DFT results

We ran r2SCAN+rVV10 + harmonic transition-state theory on rescaled rev-vdW-DF2 geometries and vibrations on N diffusion into the Ru(10-11) surface (the most weakly bound atom of an adsorbed layer of 10.6 N atoms/nm² (7 per cell), with the others left on the surface, from its most stable site up to 2.15 Å deep to that 2.15 to 4.3 Å deep) (remark: not checked against measurements) and found that its log₁₀(k/s⁻¹) at 200 °C is -2.2, its log₁₀(k/s⁻¹) at 300 °C is 0.5 and its log₁₀(k/s⁻¹) at 400 °C is 2.4.
When the reaction Ge-O + CH3OH → Ge-OCH3 + H-O of one molecule with one Ge-O bond in GeO2 (amorphous) (at one 1.77 Å bond picked for a low product, with the attacked Ge bonded to 4 O, and the leaving O to 2 Ge at an angle of 111° to the bond) is calculated with transition-state theory on r2SCAN+rVV10 (remark: not checked against measurements; a learned potential made the glass; other bonds change too; may be several orders of magnitude too high; the attacked bond doesn't fully break; no tunnelling or back reaction), the log₁₀ k (k in s⁻¹, from the reactant complex, 25 °C) is -0.9 and the decadic logarithm of the rate in s⁻¹, normalised per bond, with the dissolved molecules in equilibrium with 1 bar of gas at 25 °C is -0.9.
We ran rev-vdW-DF2 + harmonic transition-state theory on inward diffusion of F at the Nb(110) surface (1.6 F atoms/nm², from its most stable site up to 2.15 Å deep to that 2.15 to 4.3 Å deep) (remark: not checked against measurements; a lower minimum on the outer side makes the barrier from there higher; almost no barrier, so only a formal rate) and found that its log₁₀(k/s⁻¹) at 200 °C is 12.7, its log₁₀(k/s⁻¹) at 300 °C is 12.7 and its log₁₀(k/s⁻¹) at 400 °C is 12.7.
We ran BEEF-vdW + harmonic transition-state theory on rescaled rev-vdW-DF2 geometries and vibrations on outward diffusion of B at the Mo(111) surface (1.9 B atoms/nm², from its most stable site up to 2.15 Å deep to that on the surface) (remark: not checked against measurements; a host atom moved far off its site; a whole plane shifted sideways, so it may depend on the slab's size) and found that its log₁₀(k/s⁻¹) at 200 °C is -2.8, its log₁₀(k/s⁻¹) at 300 °C is -0.2 and its log₁₀(k/s⁻¹) at 400 °C is 1.7.
When inward migration of hydrogen at the Al/Ru-terminated (110) surface of RuAl (1.3 H atoms/nm², from its most stable site up to 2.15 Å deep to that 2.15 to 4.3 Å deep, no tunneling) is calculated with rev-vdW-DF2 + harmonic transition-state theory (remark: not checked against measurements), the log₁₀(k/s⁻¹) at 200 °C is 10.4, the log₁₀(k/s⁻¹) at 300 °C is 10.9 and the log₁₀(k/s⁻¹) at 400 °C is 11.3.
When H in-diffusion at the Si/Ti-terminated C54-TiSi2(131) surface (axes a < b < c, the most weakly bound atom of an adsorbed layer of 9.5 H atoms/nm² (7 per cell), with the others left on the surface, from its most stable site up to 2.15 Å deep to that 2.15 to 4.3 Å deep, no tunneling) is calculated with r2SCAN+rVV10 + harmonic transition-state theory on rescaled rev-vdW-DF2 geometries and vibrations (remark: not checked against measurements), the log₁₀(k/s⁻¹) at 200 °C is 7.2, the log₁₀(k/s⁻¹) at 300 °C is 8.2 and the log₁₀(k/s⁻¹) at 400 °C is 8.9.
When inward diffusion of Si at the Al-terminated (110) surface of the γ phase of TiAl (indices of the four-atom cell, 1.5 Si atoms/nm², from its most stable site on the surface to that up to 2.15 Å deep) is calculated with r2SCAN+rVV10 + harmonic transition-state theory on rescaled rev-vdW-DF2 geometries and vibrations (remark: not checked against measurements; the slab may have a lower magnetic state; metastable, as a structure with a displaced host atom lies lower; a whole plane shifted sideways, so it may depend on the slab's size; a lower route may have been missed; rough, as the saddle is mainly a motion of other atoms; the saddle leads to a state with a displaced host atom), the log₁₀(k/s⁻¹) at 200 °C is -10.8, the log₁₀(k/s⁻¹) at 300 °C is -6.9 and the log₁₀(k/s⁻¹) at 400 °C is -4.1.
We ran transition-state theory on r2SCAN+rVV10 on the reaction Sn-O + H2 → Sn-H + H-O of one molecule with one Sn-O bond in SnO2 (amorphous) (at one 2.05 Å bond picked for a low transition state, with the attacked Sn bonded to 5 O, and the leaving O to 3 Sn at angles of 102° and 131° to the bond) (remark: not checked against measurements; a learned potential made the glass; other bonds change too; may be several orders of magnitude too high; the search is unsure in glasses with a metal; reducing the cations instead may be far more favourable; the H passes by way of another atom; the attacked bond doesn't fully break; no tunnelling or back reaction) and found that its log₁₀ k (k in s⁻¹, from the reactant complex, 25 °C) is 10.7 and its decadic logarithm of the rate in s⁻¹, normalised per bond, with the dissolved molecules in equilibrium with 1 bar of gas at 25 °C is -3.2.
When inward diffusion of H at the Rh(100) surface (the most weakly bound atom of an adsorbed layer of 15.5 H atoms/nm² (9 per cell), with the others left on the surface, from its most stable site on the surface to that up to 2.15 Å deep, no tunneling) is calculated with rev-vdW-DF2 + harmonic transition-state theory (remark: not checked against measurements), the log₁₀(k/s⁻¹) at 200 °C is 3.5, the log₁₀(k/s⁻¹) at 300 °C is 5.2 and the log₁₀(k/s⁻¹) at 400 °C is 6.3.
We ran transition-state theory on r2SCAN+rVV10 on the reaction W-O + NH3 → W-NH2 + H-O of one molecule with one W-O bond in amorphous WO3 (at one 1.94 Å bond picked for a low transition state, with the attacked W bonded to 5 O, and the leaving O to 2 W at an angle of 105° to the bond) (remark: not checked against measurements; a learned potential made the glass; other bonds change too; its cells are open ones, with large voids; the search is unsure in glasses with a metal; no tunnelling or back reaction) and found that its log₁₀ k (k in s⁻¹, from the reactant complex, 400 °C) is 5.0 and its log₁₀ k (k in s⁻¹, from the reactant complex, 900 °C) is 8.3.
When inward migration of boron at the Si/Ti-terminated (0001) surface of Ti5Si3 (2.1 B atoms/nm², from its most stable site on the surface to that up to 2.15 Å deep) is calculated with rev-vdW-DF2 + harmonic transition-state theory (remark: not checked against measurements), the log₁₀(k/s⁻¹) at 200 °C is 10.0, the log₁₀(k/s⁻¹) at 300 °C is 10.5 and the log₁₀(k/s⁻¹) at 400 °C is 10.9.
We ran BEEF-vdW + harmonic transition-state theory on rescaled rev-vdW-DF2 geometries and vibrations on inward diffusion of B at the TiN(100) surface (1.4 B atoms/nm², from its most stable site on the surface to that up to 2.15 Å deep) (remark: not checked against measurements; magnetic, but relaxed without spin; the highest saddle may be that of a move along the surface; the saddle leads to a state with a displaced host atom) and found that its log₁₀(k/s⁻¹) at 200 °C is -13.4, its log₁₀(k/s⁻¹) at 300 °C is -8.9 and its log₁₀(k/s⁻¹) at 400 °C is -5.8.
We ran r2SCAN+rVV10 + harmonic transition-state theory on rescaled rev-vdW-DF2 geometries and vibrations on outward H diffusion at the (0001) facet of ferromagnetic Co (the most weakly bound atom of an adsorbed layer of 10.5 H atoms/nm² (5 per cell), with the others left on the surface, from its most stable site 2.15 to 4.3 Å deep to that up to 2.15 Å deep, no tunneling) (remark: not checked against measurements) and found that its log₁₀(k/s⁻¹) at 200 °C is 4.7, its log₁₀(k/s⁻¹) at 300 °C is 6.2 and its log₁₀(k/s⁻¹) at 400 °C is 7.2.
When inward diffusion of C at the Si-terminated MnP-type RhSi(011) surface (axes b < a < c, 1.3 C atoms/nm², from its most stable site up to 2.15 Å deep to that 2.15 to 4.3 Å deep) is calculated with RPBE + harmonic transition-state theory on rescaled rev-vdW-DF2 geometries and vibrations (remark: not checked against measurements), the log₁₀(k/s⁻¹) at 200 °C is 1.0, the log₁₀(k/s⁻¹) at 300 °C is 3.2 and the log₁₀(k/s⁻¹) at 400 °C is 4.7.
We ran transition-state theory on r2SCAN+rVV10 on the reaction Si-C + HCl → Si-Cl + H-C of one molecule with one Si-C bond in amorphous SiOCN with 11 at.% H (Si40O40N18C10H14 model) (at one 1.88 Å bond picked as typical, with the attacked Si bonded to 2 O, 1 N and 1 C, and the leaving C to 4 Si at angles of 105°, 111° and 122° to the bond) (remark: not checked against measurements; the glass is a bond-switching model; may be several orders of magnitude too high; the highest of 2 saddles; rough, as the saddle's unstable mode wasn't resolved; a higher saddle may lie on the way; no tunnelling or back reaction) and found that its log₁₀ k (k in s⁻¹, from the reactant complex, 25 °C) is -26.1 and its decadic logarithm of the rate in s⁻¹, normalised per bond, with the dissolved molecules in equilibrium with 1 bar of gas at 25 °C is -26.3.
When S diffusion into the Pd(111) surface (1.7 S atoms/nm², from its most stable site up to 2.15 Å deep to that 2.15 to 4.3 Å deep) is calculated with RPBE + harmonic transition-state theory on rescaled rev-vdW-DF2 geometries and vibrations (remark: not checked against measurements; a host atom moved far off its site; the saddle leads to a state with a displaced host atom), the log₁₀(k/s⁻¹) at 200 °C is -1.5, the log₁₀(k/s⁻¹) at 300 °C is 1.0 and the log₁₀(k/s⁻¹) at 400 °C is 2.8.